| crystal | symmetry | system | method | volume [Å³ per atom] |
|---|---|---|---|---|
| Cr2GeC MAX phase | P63/mmc | no spin | r²SCAN | 11.0 |
| V2OS3 | P2_1/m, monoclinic | - | r2SCAN+rVV10 | 16.8 |
| SrAl3B | P4mm, tetragonal | - | r²SCAN | 19.5 |
| MoCr3H4 | P6_3/mmc, hexagonal | - | GGA-PBEsol | 7.1 |
| MnOs | Pm-3m, cubic | - | r²SCAN | 13.4 |
| LaTa2NbN6 | C2/m | - | r²SCAN | 13.2 |
| CaGeO2(O2) | P2_1/c, monoclinic | - | r2SCAN+rVV10 | 11.0 |
| Co3Al2 | I4/mmm, tetragonal | - | r2SCAN+rVV10 | 11.4 |